Computed values

At the DFT (r2SCAN) level, the (1 1 0) inverse spinel MgIn2O4 surface (Imma, #74) shows a specific surface energy of 1.37 J/m2.